First-principles data

| Crystal | Symmetry | Method | D(E) averaged from about 0.4 eV below to about 0.4 eV above E_F [states/eV per atom] | Spin polarization near the Fermi level [%] | Maximum local spin moment [μB] |
|---|---|---|---|---|---|
| Mn2NiPt9 | No. 164 | optB88-vdW | 1.071 | -0.58 | 3.644 |